Computed values

compound & space group & case & lab value & theory & remark & calculated band gap [eV] \\
\hline
FePtNi$_{2}$ & P2/m & - & - & DFT (PBEsol) & - & 0.0 \\
ordered Ge$_{0.75}$Si$_{0.25}$O$_{2}$ & P2/m & -1.6% [001] uniaxial strain & - & DFT (PBE) & - & 1.9 \\
tetragonal rutile SnO$_{2}$ & - & under biaxial strain of +1% in the (001) plane & unstrained SnO2 (tetragonal, P42/mnm): band gap = 3.6 eV & DFT (PBE) & doubtful: the gap is so narrow that the bands may be crossed or inverted & 0.1 \\
Mg$_{2}$SnSe$_{2}$Te & P3m1 & at p = 1.5 GPa & - & DFT (r2SCAN) & - & 0.5 \\
TaMoN$_{2}$ & P4/mmm & in the unit cell of TaNbN$_{2}$ & - & TPSS & - & 0.0 \\
pyrolusite (MnO$_{2}$) & - & under biaxial strain of -1.5% in the (001) plane & unstrained MnO2 (β, P42/mnm): band gap = 0.26 eV & DFT (r2SCAN) & - & 0.4 \\
Li$_{6}$S$_{2}$HI & C2 & under biaxial strain of -3% in the (001) plane & - & HSE06@PBE & - & 4.0 \\
ordered Sn$_{0.125}$Si$_{0.875}$ & P3m1 & in the unit cell of GeSi$_{7}$ & - & DFT (PBEsol) & - & 0.0 \\